DFT results

Compound & Space group & Case & Theory & Surface energy [J/m2] \\
\hline
Bi$_{2}$O$_{4}$Pd & P4/ncc & (110) surface plane & r2SCAN & 0.64 \\